Calculated properties

SrHfPdAs₂ (I-4m2) / PBEsol / elastic constant C33: 81.48 GPa / elastic constant C44: 12.78 GPa / Poisson's ratio (Hill average): 0.362 / longitudinal speed of sound in a polycrystal: 3.479 km/s / transverse speed of sound in a polycrystal: 1.619 km/s / elastic Debye temperature: 193.6 K
ScCuRhSi₂ (F222) / LAK / density of states within about 0.4 eV of the Fermi level: 0.529 states/eV per atom
NaPd₃B (P6/mmm) / PET-OMAD-S (machine-learned potential) / lowest optical phonon at the zone centre (negative if imaginary): 82.35 cm⁻¹
MnGa2 (P4/mmm) / PBEsol (remark: without LO-TO splitting) / highest zone-center phonon: 315 cm⁻¹